Computed values

Task: estimate the vdW-DF2 result for SrAu2MgSn [I-4m2].
Answer: DOS within ~0.2 eV of E_F 0.591 states/eV per atom

Task: estimate the PBEsol result for D022 TaPd3 [I4/mmm] (+3% biaxial strain in the (001) plane, other dimensions held).
Answer: DOS within ~0.2 eV of E_F 0.389 states/eV per atom, ⟨v_F⟩ 5.009 10⁵ m/s, E_strained − E_unstrained 41.13 meV/atom and half-trace of the in-plane stress tensor (compression negative) 13.54 GPa

Task: estimate the LDA result for NiGe₃Se₂Te₂ [No. 8].
Answer: DOS within ~0.2 eV of E_F 0.514 states/eV per atom

Q: What does HSE06 give for hexagonal Ni₃Sn (-1.2% uniaxial strain along [1-100])?
A: The DOS within ~0.2 eV of E_F is 0.317 states/eV per atom, the E_strained − E_unstrained is 1.288 meV/atom and the stress along the uniaxial loading direction (positive for tension) is -2.780 GPa.

Task: estimate the PBEsol result for intermetallic AlZrIn₆ [No. 123].
Answer: DOS within ~0.2 eV of E_F 0.379 states/eV per atom

Q: What does r2SCAN give for intermetallic SrAu₂ [No. 227]?
A: The DOS within ~0.2 eV of E_F is 0.624 states/eV per atom.

Task: estimate the optB88-vdW result for Rh3Ir [Pm-3m] (-1.5% uniaxial strain along [001]).
Answer: DOS within ~0.2 eV of E_F 1.336 states/eV per atom, ⟨v_F⟩ 4.899 10⁵ m/s, E_strained − E_unstrained 3.313 meV/atom and stress along the uniaxial loading direction (positive for tension) -4.997 GPa

Task: estimate the PBEsol result for intermetallic BaCoIn₃ [No. 221] (on the lattice of BaRuIn3).
Answer: DOS within ~0.2 eV of E_F 0.663 states/eV per atom, maximum local spin moment 0.000 μB, direction-averaged ω_p 2.093 eV and direction-averaged resistivity scaling figure of merit (ρ_0λ) 37.76 10⁻¹⁶ Ω m²